Computed values

CsTl3Cd6Te8 (P-3m1)
functional: r2SCAN+rVV10
density: 6.48 g/cm³
energy above competing phases: 53 meV/atom
cohesive energy: 2.50 eV/atom